Task: estimate the r2SCAN result for GaAs:Mg (F-43m, N_Mg = 3.4×10²⁰ cm⁻³, 1.56% of Ga sites) (periodic array of neutral dopants, at the undoped r2SCAN lattice, site symmetry -43m) (remark: not checked against measurements).
Answer: mean bond distance between the magnesium atom and its first neighbours 2.530 Å, distance of Mg from the ideal lattice position 0.00 Å and average nearest-neighbor distance of the replaced atom in the undoped crystal 2.454 Å